Simulation summary

crystal, space group, theory, result
YMnCoGe2 (yttrium manganese cobalt germanide), #119, r2SCAN, ρλ figure of merit along the worst transport axis 362 ×10⁻¹⁶ Ω m²
TiVAs2 (titanium vanadium arsenide), #164, r2SCAN, ρλ figure of merit along the worst transport axis 30.5 ×10⁻¹⁶ Ω m²
intermetallic CrNi8Ir2, #12, r2SCAN, ρλ figure of merit along the worst transport axis 14.1 ×10⁻¹⁶ Ω m²; transport spin polarization -9 %
Pt7Zn12, Pbam, r2SCAN, ρλ figure of merit along the worst transport axis 14.6 ×10⁻¹⁶ Ω m²
La3NiZn2, Pnma, r2SCAN, ρλ figure of merit along the worst transport axis 30.1 ×10⁻¹⁶ Ω m²
MnFeB (manganese iron boride), #62, r2SCAN, ρλ figure of merit along the worst transport axis 16.0 ×10⁻¹⁶ Ω m²; transport spin polarization 34 %
intermetallic Y3Au4Ga4, #71, r2SCAN, ρλ figure of merit along the worst transport axis 56.4 ×10⁻¹⁶ Ω m²
intermetallic BaMgZn2Al2, #164, r2SCAN, ρλ figure of merit along the worst transport axis 20.6 ×10⁻¹⁶ Ω m²
intermetallic SrPd8Ga4, #139, r2SCAN, ρλ figure of merit along the worst transport axis 17.4 ×10⁻¹⁶ Ω m²
Sr3Mg2Bi4, C2/m, r2SCAN+rVV10, ρλ figure of merit along the worst transport axis 160 ×10⁻¹⁶ Ω m²
intermetallic Ba2Pt6GaSn, #12, r2SCAN, ρλ figure of merit along the worst transport axis 51.9 ×10⁻¹⁶ Ω m²
LaIrSb (lanthanum iridium antimonide), #62, r2SCAN, ρλ figure of merit along the worst transport axis 42.8 ×10⁻¹⁶ Ω m²